Computed values

formula, space group, system, functional, remark, V/N [Å3/atom]
PbSi4C, "Imm2, no. 44", -, LDA, -, 18.7
NaIn2I3, "Immm, no. 71", -3% (010) biaxial strain, r2SCAN, -, 37.8
ScSbCr2O6, "R3, no. 146", -, HSE06, not the ground state, 11.1
VCrB2, Amm2, at 5 GPa, HSE06, -, 8.3